DFT results

DD-PBE0 on HSE06 geometries gives a La substitutional on Hf neighboring a Sc substitutional on Hf in ordered Hf0.5Zr0.5O2 (Pc) (polar orthorhombic phase, Hf and Zr in alternate (001) planes, charge -1, spin 1/2, about C1 symmetry, nucleus: Sc with 7 O at 2.06 to 2.31 Å, part of the defect, 2.1 Å from the atom with the most spin) (remark: transition-metal guests' couplings missed their lab check; this charge is never the stable one) an isotropic ⁴⁵Sc hyperfine coupling a of -17.2 MHz and an axial ⁴⁵Sc hyperfine coupling b (A∥ = a + 2b) of 1.07 MHz.

DD-PBE0 on HSE06 geometries gives a Sc substitutional on Hf neighboring a Ti substitutional on Hf in baddeleyite-type hafnium oxide (charge 0, spin 1/2, about C1 symmetry, nucleus: Sc with 7 O at 2.12 to 2.32 Å, part of the defect, 2.19 Å from the atom with the most spin) (remark: transition-metal guests' couplings missed their lab check; a lower, rearranged state exists) an isotropic ⁴⁵Sc hyperfine coupling a of -11.9 MHz and an axial ⁴⁵Sc hyperfine coupling b (A∥ = a + 2b) of 0.45 MHz.